4H-SiC–amorphous LuNbO4 interface by dielectric-dependent PBE0 (remark: a learned potential made the glass) → calculated electronic band gap of the insulating layer 5.396 eV
4H-SiC–amorphous Sc0.9Al0.1O1.29N0.14 interface by dielectric-dependent PBE0 (remark: a learned potential made the glass) → calculated electronic band gap of the insulating layer 5.005 eV
amorphous Nb0.9Sm0.1O1.75N0.44 on monolayer WSe2 by dielectric-dependent PBE0 (remark: a learned potential made the glass; this method failed its lab check; 4f levels left out) → calculated electronic band gap of the insulating layer 3.932 eV
4H-SiC–amorphous Ta0.8Dy0.2O1.97N0.22 interface by dielectric-dependent PBE0 (remark: a learned potential made the glass; 4f levels left out) → calculated electronic band gap of the insulating layer 4.934 eV
4H-SiC–amorphous Al2Zn2O5 interface by dielectric-dependent PBE0 (remark: a learned potential made the glass) → calculated electronic band gap of the insulating layer 5.299 eV
4H-SiC–amorphous Zr0.6Al0.4O1.1N0.47 interface by dielectric-dependent PBE0 (remark: a learned potential made the glass) → calculated electronic band gap of the insulating layer 4.070 eV
InGaAs2–amorphous Al0.8Si0.2O0.64N0.64 interface by dielectric-dependent PBE0 (remark: a learned potential made the glass; this method failed its lab check) → calculated electronic band gap of the insulating layer 5.115 eV
InP–amorphous Sc2O3 interface by dielectric-dependent PBE0 (remark: a learned potential made the glass; this method failed its lab check) → calculated electronic band gap of the insulating layer 5.777 eV
4H-SiC–amorphous Al0.7Y0.3O0.91N0.39 interface by dielectric-dependent PBE0 (remark: a learned potential made the glass) → calculated electronic band gap of the insulating layer 5.006 eV
InGaAs2–amorphous AlN interface by dielectric-dependent PBE0 (remark: a learned potential made the glass; this method failed its lab check) → calculated electronic band gap of the insulating layer 3.638 eV
amorphous Hf0.9Dy0.1O1.95 on InP by dielectric-dependent PBE0 (remark: a learned potential made the glass; this method failed its lab check; 4f levels left out) → calculated electronic band gap of the insulating layer 6.019 eV
amorphous Hf0.8La0.2O1.9 on Ge by dielectric-dependent PBE0 (remark: a learned potential made the glass; this method failed its lab check) → calculated electronic band gap of the insulating layer 6.224 eV